Simulation summary

- monoclinic Co2CrMgP2 (P2_1/m), (100) facet: DFT-r2SCAN work function φ 4.03 eV
- rhombohedral Nb3Li2N4 (R-3m), (0001) facet: DFT-r2SCAN work function φ 2.41 eV
- L11 PtCo, (01-15) facet: DFT-r2SCAN work function φ 4.85 eV
- tetragonal TiHf2N3 (I4/mmm), (001) facet: DFT-r2SCAN work function φ 2.15 eV
- tetragonal Ga4Au4Cs (I4/m), (130) facet: DFT-r2SCAN work function φ 3.54 eV
- rhombohedral Rh2H3 (R-3c), (12-32) facet: DFT-r2SCAN work function φ 5.28 eV
- cubic CdHg2Er (Fm-3m), (211) facet: DFT (LDA) work function φ 4.12 eV
- orthorhombic SnIn2Cu4 (Cmcm), (310) facet: DFT-r2SCAN work function φ 4.32 eV
- tetragonal Zn2CsP2 (I4/mmm), (211) facet: DFT-r2SCAN work function φ 3.91 eV
- CuBe2 (I4/mmm), (001) surface: DFT-r2SCAN work function φ 3.58 eV
- WTc2H (Immm), (012) surface: r2SCAN+rVV10 work function φ 4.61 eV
- Ir2Sb3 (P63/mmc), (10-10) surface: DFT-PBEsol work function φ 4.43 eV